First-principles data

compound	symmetry	functional	result
TiRhPt4	C2/m	DFT-r2SCAN	mean atoms-in-molecules (AIM) charge on Ti 1.67 e; mean atoms-in-molecules (AIM) charge on Rh 0.03 e; mean atoms-in-molecules (AIM) charge on Pt -0.43 e
Pd4Ti2HfAs4	Pm, no. 6	DFT-r2SCAN	mean atoms-in-molecules (AIM) charge on Hf 1.74 e; mean atoms-in-molecules (AIM) charge on Ti 1.48 e; mean atoms-in-molecules (AIM) charge on Pd -0.43 e; mean atoms-in-molecules (AIM) charge on As -0.75 e
NbAs	P63/mmc	DFT-r2SCAN	mean atoms-in-molecules (AIM) charge on Nb 1.18 e; mean atoms-in-molecules (AIM) charge on As -1.18 e
HgNO3	P21, no. 4	r2SCAN+rVV10	mean atoms-in-molecules (AIM) charge on Hg 0.72 e; mean atoms-in-molecules (AIM) charge on N 0.89 e; mean atoms-in-molecules (AIM) charge on O -0.54 e